Calculated properties

With DFT (LDA), we obtain for Cd(Ag) (site 2 of 2) in Cr-Au-Ag compound CrAu12Ag3 in P4/mmm, No. 123 (substitution level 1/6) a D(E) averaged from about 0.4 eV below to about 0.4 eV above EF of 0.345 states/eV per atom, a spin polarisation near the Fermi level of 7.67 %, a cell spin magnetic moment of 8.36 μ_B and a maximum local spin moment of 3.621 μ_B.
Calculations on the Hf-Ti-Cu-Ga compound HfTi2Cu3Ga3 in Amm2, No. 38 with OFR2 yield a D(E) averaged from about 0.4 eV below to about 0.4 eV above EF of 0.516 states/eV per atom.
With DFT-HSE06, we obtain for a neutral Si vacancy in V3SiC in Pnma (40-atom cell) a D(E) averaged from about 0.4 eV below to about 0.4 eV above EF of 0.443 states/eV per atom.
Calculations on W(Pt)^0 (site 4 of 5) in W-Rh-Pt compound WRhPt14 in P4/mmm, No. 123 (32-atom supercell) with r²SCAN+SOC yield a D(E) averaged from about 0.4 eV below to about 0.4 eV above EF of 0.964 states/eV per atom.
Calculations on V(Bi)^0 in Sr-Ga-Bi compound SrGaBi in Pnma, No. 62 (24-atom supercell) with DFT-PBEsol yield a D(E) averaged from about 0.4 eV below to about 0.4 eV above EF of 0.286 states/eV per atom.
Calculations on v(Hf)^0 in hafnium zirconium vanadium sulfide (HfZrVS6) in R3, No. 146 (36-atom supercell) with DFT-PBEsol (remark: doubtful: the average over energy may be far from the value at the Fermi level itself, and can even change the other way) yield a D(E) averaged from about 0.4 eV below to about 0.4 eV above EF of 0.235 states/eV per atom.
Calculations on V(Te)^0 (2-fold site) in As2Te5 in C2/m, No. 12 (35-atom supercell) with rVV10 yield a D(E) averaged from about 0.4 eV below to about 0.4 eV above EF of 0.317 states/eV per atom.
With DFT-HSE06, we obtain for Zr substituting for Hf in HfTi4C5 in R-3m (1 in 4) a D(E) averaged from about 0.4 eV below to about 0.4 eV above EF of 0.103 states/eV per atom.